An O atom (of a hydroxyl; neighbours In at 2.23 Å (which has 5 O), In at 2.26 Å (5 O), Zn at 2.37 Å (4 O); H at 0.966 Å; 0.97 Å from the defect) at interstitial H (charge +1; as a hydroxyl; nearest metals In at 2.7 Å, In at 2.8 Å, Zn at 2.9 Å, In at 3.2 Å and In at 3.6 Å) in reduced-density amorphous InGaZnO4 (ρ = 4.75 g cm⁻³) (1 eV broadening, energy scale calibrated to ZnO's measured peak) was studied in r2SCAN with half a core hole (remark: such values missed their lab check; a learned potential made the glass; includes a lasting rearrangement of the glass), where its O K-edge XANES onset energy at σ = 0.25 Mb equals 533.22 eV, its center of gravity of the O K-edge absorption from 528 to 548 eV equals 539.51 eV, its O K-edge XANES peak energy (peak 1 of 2) equals 535.5 eV and its O K-edge NEXAFS peak energy (2nd peak out of 2) equals 539.2 eV.